DFT results

initially bare wurtzite ZnO(10-10), after adsorbing 1.5 HF per nm², 1.34 nm² cell by r2SCAN+rVV10 (remark: from a provisional projection) → mean F-Zn ICOHP for added F bonded to 1 Zn -2.08 eV, ICOBI-derived mean bond order of F–Zn bonds formed by added F having 1 Zn in the first coordination shell 0.25